## AlGaIn2N4 [Cm], +2% uniaxial strain along [100]
BLYP+D3(BJ) results
calculated Eg^dir: 0.818 eV

## ScGe2InTe5 [P3m1], at 1 GPa
optB88-vdW results
atomic volume: 29.8 Å³ per atom